{"formula": "Pd2Al3", "sg": "P-3m1", "case": "(10-10) surface, D513 structure, 18.2 Å slab, cut between atomic planes 1.22 Å apart, with Al outermost on one side and Pd and Al on the other, reconstructed in a cell of 5.16 × 8.43 Å, on the side cut with Pd and Al outermost, for the Al atom 0.14 Å below the outermost atom", "xc": "r2SCAN meta-GGA", "Bader charge [e]": 1.49, "shortest Al-Pd distance [Å]": 2.51}
{"formula": "strontium fluoride (SrF₂)", "sg": "Fm3̄m", "case": "(110) face, fluorite-type structure, 16.4 Å slab, stepped termination in a 4.09 × 11.58 Å cell, Sr atom 0.14 Å below the outermost atom", "xc": "r2SCAN meta-GGA", "Bader charge [e]": 1.72, "shortest Sr-F distance [Å]": 2.378}